compound, symmetry, system, functional, remark, result
tungsten disulfide (WS2), -, "knocked-on sulfur atom, 2H, 3-fold W-coordinated PKA, 150 atoms, T = 0 K, r2SCAN+rVV10 lattice constants, PKA direction [0.7 0.3 -1 0.48] at 31° to a bond, impact parameter 0.8 Å on the S atom 4.4 Å ahead, one run, E_PKA = 56.3 eV", r²SCAN molecular dynamics, -, potential energy over the perfect crystal's (at 3.71 fs) 5.58 eV; potential energy over the perfect crystal's (at 5.7 fs) 14.59 eV; potential energy over the perfect crystal's (at 7.94 fs) 23.77 eV; potential energy over the perfect crystal's (at 12.21 fs) 22.12 eV; potential energy over the perfect crystal's (at 17.41 fs) 17.70 eV; potential energy over the perfect crystal's (at 26.64 fs) 24.79 eV
amorphous In-Ga-O with In:Ga = 1:1, -, "Ga atom (bonded to 4 O; 2.47 Å from the defect) at interstitial H (charge -1; as a hydroxyl; nearest metals Ga at 2.5 Å, In at 2.5 Å, In at 2.7 Å, In at 2.7 Å and In at 2.8 Å)", r2SCAN meta-GGA, "such values missed their lab check; a learned potential made the glass; it may ionize in a larger cell; metals trap two of the electrons, and in HSE06 such forms are almost never as stable as charge +1; includes a lasting rearrangement of the glass", quadrupole coupling C_Q of ⁷¹Ga -15.5 MHz; field-gradient asymmetry η 0.40
wurtzite GaN, P63mc, "Be on Ga's site next to F on N's site, net spin 1 μB at charge 0 and 0 μB at charge -1", HISS, one charge is never the lowest (negative U); such values missed their lab check, emission width at 0 K (hole capture at charge -1) 0.48 eV
F on O's site in amorphous In-Ga-Zn oxide (In:Ga:Zn = 5:1:3), -, "at an O site originally bonded to Ga at 1.92 Å, Zn at 2.14 Å, In at 2.26 Å, In at 2.28 Å, Fermi level at the conduction band minimum, against ½F2 and ½O2", HSE06 (relaxed in HSE06), a learned potential made the glass; not checked against measurements; one site in one model, formation energy (charge +1) -1.00 eV
hydroxylated α-Al2O3(0001) surface with 15.3 bridging OH groups per nm², -, "band of the skeletal bend at C bonded to O and Ru (mixed with the skeletal bend at Ru bonded to six C and O; the lower in wavenumber of 2 such; one mode per cell) at the reacting site after the step Ru(chd)(CO)3 → Ru(chd)(CO)2* + CO (chd = 1,3-cyclohexadiene), simulation cell of 1.4 nm²", rev-vdW-DF2, "such values missed their lab check in r2SCAN+rVV10; the product may have lower forms; less sure, as it couples to atoms that were held", harmonic wavenumber 422 cm-1
amorphous In-Ga-Zn-O (In:Ga:Zn = 2:3:1), -, "O atom (bonded to 1 In, 2 Ga and 1 Zn; 3.36 Å from the defect) at an O vacancy holding one H (charge -1; as H on metal; the missing O was bonded to 1 In, 1 Ga and 1 Zn; nearest metals In at 1.8 Å, Zn at 2.1 Å, Ga at 2.3 Å, In at 3.2 Å and In at 3.3 Å)", r2SCAN meta-GGA, "such values missed their lab check; a learned potential made the glass; it may ionize in a larger cell; metals trap two of the electrons, and in HSE06 such forms are almost never as stable as charge +1; includes a lasting rearrangement of the glass; the sign means little, as η is near 1", quadrupole coupling C_Q of ¹⁷O 2.97 MHz; field-gradient asymmetry η 0.98
monoclinic zirconia, -, "C interstitial defect (C(i)), total magnetic moment 1 μB for q = +3 and 0 μB for q = +2, metastable configuration at q = +2", HISS, "one charge is never the lowest (negative U); the host also self-traps holes; such barriers missed their lab check, and real ones can be far lower", classical capture barrier from the configuration-coordinate curves (hole capture at charge +2) 0.22 eV; Marcus capture barrier (hole capture at charge +2) 0.20 eV
initially unpassivated tungsten (100) surface with fluorine adsorbed to an areal density of 15.0 atoms/nm², -, cell area 0.80 nm², r²SCAN+rVV10, r2SCAN+rVV10's magnetism here may be an artefact, mean Bader charge before the modification (surface W bonded to 3 F of the added atoms) -0.11 e; mean Bader charge after the modification (surface W bonded to 3 F of the added atoms) 1.03 e; mean length of the intact back bonds to W before the modification (surface W bonded to 3 F of the added atoms) 2.730 Å; mean length of the intact back bonds to W after the modification (surface W bonded to 3 F of the added atoms) 2.888 Å
"SiH(NMe2)3 adsorbed on fluorinated bixbyite Y2O3(111), with 3.1 bridging F per nm²", -, "coverage 0.52 per nm², intact", r²SCAN+rVV10, -, net Bader charge on the adsorbate 0.09 e; vacuum level shift on adsorption -0.12 eV
H-terminated Si(100)-(2×1) (one H per dimer atom), -, "etch step (*Si)2(*SiH)Si• + HCl(g) → (*Si)2(*SiH)SiCl + H(g) (the dangling bond taking Cl from HCl), in-plane cell area of 1.18 nm²", r²SCAN+rVV10, -, length of the new Si-Cl bond in the product 2.08 Å
baddeleyite-type hafnium oxide, -, "W interstitial defect (W(i)), global-minimum configuration found for each charge state", r2SCAN meta-GGA, not checked against measurements, transition level above valence band (+2/+1) 3.10 eV; pressure coefficient of the transition level's height above the valence band (+2/+1) 26 meV/GPa; pressure coefficient of the transition level's depth below the conduction band (+2/+1) -20 meV/GPa
3C-gallium phosphide, -, "Rh substituting for Ga (Rh(Ga)), total magnetic moment 0 μB for q = +2 and 1 μB for q = +1", HSE06 hybrid DFT, -, mass-weighted displacement ΔQ between the charge states (+2/+1) 2.16 amu^½ Å; largest displacement of an atom between the charge states (+2/+1) 0.14 Å